Computed values

| formula | system | functional | remark | closest Cu-Mo separation at the solute atom [Å] | QTAIM charge of the Cu solute [e] | Voronoi cell volume of the Cu solute [Å³] |
|---|---|---|---|---|---|---|
| Cu at the Mo(110)/TiN(111) coincidence interface with N-terminated TiN | energetically preferred site, 0.98 nm² of interface per solute atom, 14:13 surface cells matched at 0.8°, mismatch strain of 0.2% and -2.7% taken up by TiN | DFT (r2SCAN) | an idealized interface, with no sites tried inside the TiN | 2.67 | -0.40 | 16.0 |